| Compound | Space group | Case | Theory | Remark | Result | expt. |
|---|---|---|---|---|---|---|
| Al3Se2S | - | sheet | DFT-r2SCAN | - | avg. NN distance rNN 2.390 angstrom; geometric thickness (center to center of the outermost atoms) 4.929 angstrom; unit-cell parameter a 3.694 angstrom; unit cell dimension b 19.17 angstrom; avg. NN distance at the Al site (4 neighbors) 2.448 angstrom | - |
| SeTeV | - | atomically thin sheet, -0.5% equibiaxial in-plane strain | AM05 | - | conduction band minimum below the vacuum level 5.07 eV | - |
| monoclinic IMgScSe2 | P2/m, No. 10 | - | GW (G0W0 from PBE) | - | computed VBM–CBM gap 2.37 eV | - |
| trigonal ordered Ga0.5Al0.5N | P3m1, No. 156 | under biaxial strain of -1% in the (0001) plane | GLLB-SC | - | electron band mass 0.26 m₀ | - |
| tetragonal Cl5Cs3Zn | I4/mcm, No. 140 | keeping the Rb3ZnCl5 lattice | DFT-PBEsol | - | avg. NN distance rNN 2.725 angstrom; average Cs-site bond length (first coordination sphere) 3.443 angstrom | - |
| PdPtSe2S2 | - | sheet, +2.25% uniaxial strain along a shortest lattice vector | optB88-vdW | - | strain energy per atom 3.985 meV per atom; in-plane uniaxial stress (+ tensile, − compressive) 1.073 N/m | - |
| trigonal AgCuNi | P3m1, No. 156 | - | PET-OMat-S (machine-learned potential) | - | V/N 13.5 A^3/atom | - |
| Heusler Co2SnZr | Fm-3m, No. 225 | - | DFT-PBEsol | - | net spin moment 0.50 μ_B/atom | saturation moment per atom = 0.378 μB (at 4.2 or 5 K) |
| TaMoN2 | P-3m1 | +1.6% biaxial strain in the (10-10) plane, other dimensions held | DFT-PBEsol | - | avg. NN distance rNN 2.205 angstrom; shortest Ta nearest-neighbour distance 2.218 angstrom; longest Ta–neighbour distance in the first coordination sphere 2.223 angstrom | - |
| BaCaLaAsO6 | F-43m | - | DFT-r2SCAN | doubtful | hole effective mass (harmonic mean over directions) 1.681 m₀ | - |
| monoclinic ordered Hf0.5Zr0.5O2 | P21, No. 4 | - | RPBE | - | computed direct band gap 3.779 eV | - |
| Sc4InAlN6 | C2/m | +2% uniaxial strain along [001] | DFT-r2SCAN | - | ε(0) 49.0 | - |